First-principles data

Task: estimate the the study of doping limits (r2SCAN+rVV10, against HSE06's band edges) result for WSi2P4 (R3m).
Answer: p-type doping limit above the valence-band top -0.60 eV and n-type doping limit below the conduction-band bottom -0.85 eV

Task: estimate the the study of doping limits (r2SCAN, against HSE06's band edges) result for Zn4O(BO3)2 (F4132).
Answer: p-type doping limit above the valence-band top 1.64 eV and n-type doping limit below the conduction-band bottom -0.51 eV

Q: What does the study of doping limits (r2SCAN+rVV10, against HSE06's band edges) give for NaInGeSe4 (I-4, tetragonal)?
A: The p-type doping limit above the valence-band top is 0.90 eV, the n-type doping limit below the conduction-band bottom is 0.85 eV and the lower doping limit is 0.85 eV.

Task: estimate the the study of doping limits (r2SCAN, against HSE06's band edges) result for Na3BiO4 (P2/c, monoclinic).
Answer: p-type doping limit above the valence-band top 1.11 eV and n-type doping limit below the conduction-band bottom -1.28 eV

Task: estimate the the study of doping limits (r2SCAN+rVV10, against HSE06's band edges) result for Sr3P2H4 (Pna2_1, orthorhombic).
Answer: p-type doping limit above the valence-band top 0.39 eV, n-type doping limit below the conduction-band bottom 0.66 eV and lower doping limit 0.39 eV

Task: estimate the the study of doping limits (r2SCAN+rVV10, against HSE06's band edges) result for TlGaTe2 (I4/mcm, tetragonal).
Answer: p-type doping limit above the valence-band top -0.48 eV and n-type doping limit below the conduction-band bottom -0.15 eV

Task: estimate the the study of doping limits (r2SCAN, against HSE06's band edges) result for KAlSb4 (Pnma, orthorhombic).
Answer: p-type doping limit above the valence-band top -0.21 eV and n-type doping limit below the conduction-band bottom -0.51 eV

Q: What does the study of doping limits (r2SCAN, against HSE06's band edges) give for Li2CdSiTe2S2 (C2, monoclinic)?
A: The p-type doping limit above the valence-band top is 0.66 eV, the n-type doping limit below the conduction-band bottom is 1.21 eV and the lower doping limit is 0.66 eV.